First-principles data

| compound | system | theory | remark | result |
|---|---|---|---|---|
| H interstitial close to the Si(001)/Si3N4 interface | 0.5 Å into the Si from interface 1, bonded to 1 N at charge +1, bonded to 2 Si at charge -1 | TASK | one site in one model; one charge is only metastable; the H stays a proton, with its electrons on the stack's own atoms; the same calculation in HSE06 missed its lab check | E_t − E_v (+1/0), Si 1.38 eV |
| TiN(001)/a-SiO2/TiN(001) stack with 1.7 extra O atoms per nm² | Ti atom (bonded to 4 N at 2.08 to 2.12 Å; 2.1 Å from the defect's centre; 2.1 Å into the electrode from the electrode's outer plane) at an N vacancy (4.2 Å into the electrode from the electrode's outer plane) in a stack | r²SCAN ΔSCF | atoms' shifts narrowly missed their lab check; one small model of the interface | Ti 2p binding energy shift with respect to the same atom without the defect -0.43 eV |